Computed values

Crystal	Space group	System	Functional	Remark	Surface energy [J/m2]
Cd₄MnS₄Se	I4̄	(100) slab, d_slab = 9.2 Å	r²SCAN	-	0.69
MgScPtAu	F4̄3m	(110) slab, d_slab = 9.2 Å	HSE	doubtful: it includes the strain energy of another functional's geometry	1.16
Cs2SrMnBr6	P-3m1	(10-10) surface, 20.0 Å film	GGA-PBEsol	-	0.07
Ag₂CuPS₄	I4̄	(100) slab, d_slab = 8.3 Å	PET-OMAD-S+D3(BJ) (machine-learned potential)	-	0.83
BaZrPd₂Sb₂	P3̄m1	(112̄0) slab, d_slab = 6.8 Å	HSE	doubtful: it includes the strain energy of another functional's geometry	0.86
Hf₂Ta₃	C2/m	(001) slab, d_slab = 11.6 Å	GGA-PBEsol	-	2.30
Nb₄O₅	P4₂/nmc	(001) slab, d_slab = 4.8 Å	BLYP	doubtful: it includes the strain energy of another functional's geometry	1.70
Pt₅In	Cmmm	(010) slab, d_slab = 6.0 Å	PET-OMAD-S (machine-learned potential)	-	2.05
CoFe	Pm3̄m	(110) slab, d_slab = 5.9 Å	TM	doubtful: it includes the strain energy of another functional's geometry	3.00
Sr3SeTe2	Immm	(001) surface, 13.8 Å film	r²SCAN	-	0.61
ordered Hf₀.₅Zr₂.₅In₂	P4/mmm	(110) slab, d_slab = 4.4 Å	PET-OMat-S (machine-learned potential)	-	1.20
ordered Hg₀.₂Zn₀.₈S₀.₂Te₀.₈	R3m	(112̄0) slab, d_slab = 8.5 Å	r²SCAN	-	0.18
CaO2	C2/c	(010) surface, 7.1 Å film	LDA	doubtful: it includes the strain energy of another functional's geometry	1.39
CuHg₂BS₄	I4̄	(100) slab, d_slab = 13.6 Å	GGA-PBEsol	-	0.63
Sr₂Pd	Pnma	(001) slab, d_slab = 4.8 Å	HSE	doubtful: it includes the strain energy of another functional's geometry	0.24
Y₃AsS₂	P3̄m1	(101̄0) slab, d_slab = 6.8 Å	SOGGA	doubtful: it includes the strain energy of another functional's geometry	1.39